Simulation summary

Within PBEsol ΔSCF on r2SCAN+rVV10 geometries, an N atom (bonded to 2 C, and to Al of the surface) of intact adsorbed pyridine on bare (1-102) surface of α-Al2O3 (surface coverage 0.82 nm⁻²) is found to have a core-level N 1s binding energy (from the vacuum level of the adsorbate-free surface, calibrated to one measured line) of 405.63 eV.
The band of the bend of CH bonded to two C and Mo (the lower in wavenumber of 2 such; one mode per cell) at the reacting site before the step C5H5* + H* → CpH (earlier: CpH dissociates at a bond to H) on bare Mo(110) (1.1 nm² cell) was studied in r2SCAN+rVV10 (remark: such values missed their lab check in r2SCAN+rVV10), where its harmonic wavenumber equals 678 cm-1.
Within r2SCAN on r2SCAN+rVV10 geometries, a surface Hf atom (bonded to 6 F, and to N of the adsorbate; 0.2 Å below the adsorbate-free surface's top heavy atom) beside intact adsorbed HfCp(NMe2)3 on fluorinated (-111) surface of monoclinic HfO2 with 18.3 F atoms per nm² (surface coverage 0.76 nm⁻²) (remark: the surface is metastable, as it has a lower form; a bond of the surface opens) is found to have a Bader charge of Hf (ground state) of 2.72 e.
Within DFT (r2SCAN), Bi at the Σ11 (332)[1-10] symmetric tilt grain boundary of fcc Cu (Γ = 1/1.20 atoms/nm²) (remark: this method missed its lab check) is found to have a segregation energy from a substitutional site in bulk Cu (negative if bound) (most stable site) of -1.13 eV.